DFT results

With r²SCAN, we obtain for neutral V_In (site 4 of 4) in In₄Ga₄As₇Sb (Pm, No. 6) (32 atoms per supercell) an average outward relaxation of the first-neighbor shell around the defect of -0.247 Å and a maximum change in position of a host atom of 0.300 Å. Calculations on neutral V_Br (4-fold site) in sodium tin bromide Na₂SnBr₄ (Cmmm, No. 65) (28 atoms per supercell) with HSE yield an average outward relaxation of the first-neighbor shell around the defect of -0.019 Å and a maximum change in position of a host atom of 0.331 Å.